optB86b-vdW on r2SCAN geometries run on W2C (ditungsten carbide) [P-31m], Ca impurity, chemical-potential range limited by precipitation of the pure elements or by vacancies forming spontaneously, without other compounds as competing phases (remark: the same calculation in r2SCAN missed its lab check) finished: activation energy for W-vacancy-mediated diffusion at equilibrium under W-rich conditions, referenced to the most stable site = 4.67 eV, equilibrium activation energy for diffusion by the W vacancy mechanism, relative to its most stable site (C-rich limit) = 4.59 eV